{"compound": "monoclinic Nb3Co2Rh intermetallic", "space_group": "Cm", "system": "external pressure of 12 GPa", "method": "r²SCAN", "density of electronic states g(E) within roughly 0.4 eV on either side of the Fermi level [states/eV per atom]": 0.964}